Simulation summary

1. amorphous SiO₂ with 4.1×10¹⁴ OH/cm², reaction O-H* + Ru(EtCp)2 → O-Ru(EtCp)* + EtCpH (Ru(EtCp)2 = bis(ethylcyclopentadienyl)ruthenium) at a full inhibitor layer of 2,2,6,6-tetramethyl-3,5-heptanedione (enol) (bound by Hthd + OH* → C11H19O2* + H2O; 1.4 per nm²), less one molecule per cell,, 1.45 nm² cell, gas at 10 Pa: transition-state theory on optB88-vdW//r2SCAN+rVV10 (remark: not checked against measurements; one patch of a glass that a learned potential made; the slab has a lower form; with estimated vibrations) log10 k_des (k_des in s⁻¹) for the gaseous product at 250 °C -2.4